{"compound": "ordered Sb0.75As0.25Bi3", "space_group": "R3m", "method": "r2SCAN", "remark": "doubtful", "D(E) averaged from about 0.4 eV below to about 0.4 eV above EF [states/eV per atom]": 0.163}
{"compound": "MoIrSi", "space_group": "Pnma", "method": "LDA", "D(E) averaged from about 0.4 eV below to about 0.4 eV above EF [states/eV per atom]": 0.717}
{"compound": "In2AlAs3", "space_group": "Cmcm", "method": "LDA", "D(E) averaged from about 0.4 eV below to about 0.4 eV above EF [states/eV per atom]": 0.460}
{"compound": "W2VTaS8", "space_group": "Imm2", "method": "r2SCAN", "D(E) averaged from about 0.4 eV below to about 0.4 eV above EF [states/eV per atom]": 0.159, "DOS spin polarization near EF [%]": -47.13, "largest atomic spin magnetic moment [Bohr magnetons]": 1.274}
{"compound": "ordered FeSn1.25Si0.75", "space_group": "C2", "system": "on the lattice of Fe4Si3Ge5", "method": "r2SCAN", "remark": "doubtful: the average over energy may be far from the value at the Fermi level itself, and can even change the other way", "D(E) averaged from about 0.4 eV below to about 0.4 eV above EF [states/eV per atom]": 0.242}
{"compound": "Ta6W5Nb", "space_group": "Immm", "method": "r²SCAN+rVV10", "D(E) averaged from about 0.4 eV below to about 0.4 eV above EF [states/eV per atom]": 0.833}
{"compound": "NbW3S7Se", "space_group": "P3m1", "system": "at 1 GPa", "method": "GFN1-xTB (tight binding)", "D(E) averaged from about 0.4 eV below to about 0.4 eV above EF [states/eV per atom]": 0.300}
{"compound": "BaSrCaFeO6", "space_group": "P4/nmm", "method": "r²SCAN+rVV10", "D(E) averaged from about 0.4 eV below to about 0.4 eV above EF [states/eV per atom]": 0.338, "DOS spin polarization near EF [%]": -88.33, "largest atomic spin magnetic moment [Bohr magnetons]": 2.392}
{"compound": "ScAuAl", "space_group": "P-62c", "method": "SG4", "D(E) averaged from about 0.4 eV below to about 0.4 eV above EF [states/eV per atom]": 0.451}
{"compound": "Cr5B3", "space_group": "I4/mcm", "system": "at 12 GPa", "method": "PBEsol", "D(E) averaged from about 0.4 eV below to about 0.4 eV above EF [states/eV per atom]": 0.755}
{"compound": "HfWMn4", "space_group": "P-3m1", "method": "PBEsol", "D(E) averaged from about 0.4 eV below to about 0.4 eV above EF [states/eV per atom]": 1.347, "Voigt–Reuss–Hill shear modulus [GPa]": 89.78, "Hill Young's modulus EH [GPa]": 242.3, "elastic stiffness coefficient c11 [GPa]": 391.1, "elastic stiffness coefficient c12 [GPa]": 226.3, "elastic stiffness coefficient c13 [GPa]": 191.9}
{"compound": "Hf3SnSe7Te", "space_group": "P3m1", "method": "TM", "D(E) averaged from about 0.4 eV below to about 0.4 eV above EF [states/eV per atom]": 0.167}
{"compound": "Co6Sn5Al", "space_group": "Cmmm", "system": "spins ferromagnetic", "method": "r²SCAN+rVV10", "D(E) averaged from about 0.4 eV below to about 0.4 eV above EF [states/eV per atom]": 0.235, "DOS spin polarization near EF [%]": 13.22, "largest atomic spin magnetic moment [Bohr magnetons]": 1.020}
{"compound": "C20H16Br4FeS8Se8", "space_group": "P-1", "system": "-2.4% biaxial strain in the (010) plane", "method": "r2SCAN", "D(E) averaged from about 0.4 eV below to about 0.4 eV above EF [states/eV per atom]": 0.108, "DOS spin polarization near EF [%]": -37.45, "largest atomic spin magnetic moment [Bohr magnetons]": 3.793}
{"compound": "HfCoSi", "space_group": "Pnma", "system": "+2.4% biaxial strain in the (001) plane", "method": "PBEsol", "D(E) averaged from about 0.4 eV below to about 0.4 eV above EF [states/eV per atom]": 0.696, "energy difference ΔE with respect to the unstrained lattice [meV/atom]": 14.17, "mean in-plane stress σ∥ (positive = tensile) [GPa]": 6.522}
{"compound": "Zr3InN2", "space_group": "P63/mmc", "system": "at 16 GPa", "method": "BEEF-vdW", "D(E) averaged from about 0.4 eV below to about 0.4 eV above EF [states/eV per atom]": 0.470}